{"compound": "the gas-phase dissociative ionization e⁻ + GeMe3(SiH3) → GeMe2(SiH3) + CH3⁺ + 2 e⁻", "method": "B2GP-PLYP-D3(BJ)//ωB97X-D3(BJ)", "remark": "not checked against measurements", "thermodynamic threshold (T = 0 K) [eV]": 13.02}